* *TiHCl → *TiH + *Cl on the N/Ti-terminated TiN(100) facet: harmonic transition-state theory on optB88-vdW//rev-vdW-DF2 (remark: the same calculation in rev-vdW-DF2 missed its lab check on barriers) log10 of the forward rate constant in s⁻¹ at 200 °C -3.7, log10 of the forward rate constant in s⁻¹ at 300 °C -0.9, log10 of the forward rate constant in s⁻¹ at 400 °C 1.2, base-10 logarithm of the per-site reverse rate constant in s⁻¹ at 300 °C and unit coverages 11.8